Simulation summary

Calculations on AgCuF6 (R-3, rhombohedral) with PBEsol yield an atomic volume of 13.4 Å3/atom.

With r²SCAN, we obtain for YIrO4 (001) (P2_1/c, monoclinic) (10.8 Å slab) a workfunction of 4.77 eV.